trigonal Nb2C [P-3m1], +3.6% [1-100]/[11-20] shear strain / r²SCAN+rVV10 / DOS near E_F (about ±0.2 eV) 0.330 states/eV per atom / Fermi velocity averaged over the Fermi surface 3.261 10⁵ m/s
C15 Co2Ta / TASK / DOS near E_F (about ±0.2 eV) 1.183 states/eV per atom / spin polarisation near the Fermi level -23.50 % / largest local magnetic moment (spin contribution) 1.728 μB
monoclinic AgAuBr5 [C2/m] / DFT-HSE06 (remark: doubtful: the cells may differ in a second way, such as a distortion that only some of them made, so their differences needn't come from the stated change) / DOS near E_F (about ±0.2 eV) 0.096 states/eV per atom
hexagonal GeSe [P6_3/mmc] / DFT-r2SCAN / DOS near E_F (about ±0.2 eV) 0.144 states/eV per atom
trigonal Pd7Fe2 [P-31m] / DFT-PBEsol / DOS near E_F (about ±0.2 eV) 0.864 states/eV per atom / spin polarisation near the Fermi level -51.62 % / largest local magnetic moment (spin contribution) 3.137 μB
TaMoS2Se2, sheet, +4% uniaxial strain along a shortest lattice vector, other dimensions held / DFT-r2SCAN / DOS near E_F (about ±0.2 eV) 0.409 states/eV per atom / strain-induced change in total energy 17.65 meV/atom / uniaxial membrane stress (negative in compression) 4.254 N/m
C38-type AlMnGe, biaxially strained by -0.75% in the (001) plane / DFT-r2SCAN / DOS near E_F (about ±0.2 eV) 0.325 states/eV per atom / spin polarisation near the Fermi level 32.80 % / largest local magnetic moment (spin contribution) 2.264 μB; vs lab value: unstrained AlMnGe (Cu2Sb type, P4/nmm): ordered moment = 1.7 μB (for Mn, M(I) site)
monoclinic Al3Ag7 [C2/m], +2.25% [001]/[010] shear strain / DFT-r2SCAN (remark: doubtful) / DOS near E_F (about ±0.2 eV) 0.230 states/eV per atom
Co2NiAl4 [R-3m] / DFT (LDA) / DOS near E_F (about ±0.2 eV) 0.406 states/eV per atom
La2Mo2Al2C [C2/m] / MS0 / DOS near E_F (about ±0.2 eV) 0.680 states/eV per atom
tetragonal Sn2CdSe3 [I4/mmm] / SCAN / DOS near E_F (about ±0.2 eV) 0.060 states/eV per atom
orthorhombic AgNiRhRu [Cmm2] / BLYP / DOS near E_F (about ±0.2 eV) 1.444 states/eV per atom / Fermi velocity averaged over the Fermi surface 2.616 10⁵ m/s
orthorhombic Cu3Pd2Co2 [Imm2], under uniaxial strain of +2% in the [100] direction, other dimensions fixed / DFT-HSE06 / DOS near E_F (about ±0.2 eV) 0.289 states/eV per atom / spin polarisation near the Fermi level -31.26 % / largest local magnetic moment (spin contribution) 2.432 μB
hexagonal TiFeAs [P-62m] / PBEsol+SOC / DOS near E_F (about ±0.2 eV) 0.917 states/eV per atom / largest local magnetic moment (spin contribution) 2.020 μB / maximum absolute m_orb over all atomic sites 0.061 μB
Hf3ZrP4 [P3m1] / DFT-PBEsol / DOS near E_F (about ±0.2 eV) 0.254 states/eV per atom
tetragonal Ir2RuZr [P4/mmm] / DFT-r2SCAN / DOS near E_F (about ±0.2 eV) 1.007 states/eV per atom / Fermi velocity averaged over the Fermi surface 4.400 10⁵ m/s / G_H 133.2 GPa / E_VRH 344.0 GPa / second-order elastic constant C11 374.9 GPa / second-order elastic constant C12 223.5 GPa
L12 Co3Ti, biaxially strained by -1.5% in the (110) plane / MVS (remark: doubtful) / DOS near E_F (about ±0.2 eV) 0.916 states/eV per atom / Fermi velocity averaged over the Fermi surface 2.644 10⁵ m/s / spin polarisation near the Fermi level -91.06 % / largest local magnetic moment (spin contribution) 1.237 μB
Ti4PdCu [P4/mmm] / DFT-r2SCAN / DOS near E_F (about ±0.2 eV) 0.548 states/eV per atom
orthorhombic Cu2CaO3 [Cmmm] / DFT-r2SCAN / DOS near E_F (about ±0.2 eV) 0.324 states/eV per atom
TaNbGe [P-62m] / DFT-r2SCAN / DOS near E_F (about ±0.2 eV) 0.893 states/eV per atom
rhombohedral Fe3Zn2Ge [R-3m] / DFT-r2SCAN / DOS near E_F (about ±0.2 eV) 0.668 states/eV per atom / spin polarisation near the Fermi level -56.81 % / largest local magnetic moment (spin contribution) 2.313 μB
tetragonal AlCu3Ru [I4mm] / DFT-PBEsol / DOS near E_F (about ±0.2 eV) 0.717 states/eV per atom
tetragonal In6ZnBa [P4/mmm] / DFT (LDA) / DOS near E_F (about ±0.2 eV) 0.315 states/eV per atom
trigonal Rh3Mn2P [P-3m1] / vdW-DF-C09 / DOS near E_F (about ±0.2 eV) 0.748 states/eV per atom / spin polarisation near the Fermi level -17.92 % / largest local magnetic moment (spin contribution) 3.612 μB
monoclinic Fe2Y4In3 [P2/m] / DFT (LDA) / DOS near E_F (about ±0.2 eV) 0.854 states/eV per atom / spin polarisation near the Fermi level -21.58 % / largest local magnetic moment (spin contribution) 1.617 μB
tetragonal Pd6ReMg [I4mm] / r²SCAN+rVV10 / DOS near E_F (about ±0.2 eV) 0.765 states/eV per atom
trigonal Ga2Ag2ScSr [P-3m1], uniaxially strained by +0.75% along [0001] / optB86b-vdW / DOS near E_F (about ±0.2 eV) 0.536 states/eV per atom / strain-induced change in total energy 0.208 meV/atom / uniaxial stress σ (positive in tension) 0.604 GPa
trigonal Al3Mn4Hf2 [P-3m1] / DFT-PBEsol / DOS near E_F (about ±0.2 eV) 0.627 states/eV per atom / spin polarisation near the Fermi level -92.71 % / largest local magnetic moment (spin contribution) 1.408 μB / MCA energy (positive for easy-axis anisotropy) 0.151 meV/atom / uniaxial magnetocrystalline anisotropy constant K_u (positive for easy axis) 1.752 MJ/m³ / m_L (most magnetic element) 0.018 μB
hexagonal GaNiTi4N2 [P-6m2], uniaxially strained by -1% along [1-100] / DFT-r2SCAN / DOS near E_F (about ±0.2 eV) 0.669 states/eV per atom / strain-induced change in total energy 0.872 meV/atom / uniaxial stress σ (positive in tension) -2.404 GPa
hexagonal ZrTe2 [P6_3mc], uniaxially strained by +1.2% along [11-20] / DFT (LDA) / DOS near E_F (about ±0.2 eV) 0.340 states/eV per atom
Ti3Ir2NiPb2Si [Amm2] / DFT-r2SCAN / DOS near E_F (about ±0.2 eV) 0.652 states/eV per atom
rhombohedral InZnF6 [R-3], uniaxially strained by +2.4% along [0001] / DFT-r2SCAN / DOS near E_F (about ±0.2 eV) 0.994 states/eV per atom / strain-induced change in total energy 1.568 meV/atom / uniaxial stress σ (positive in tension) 1.203 GPa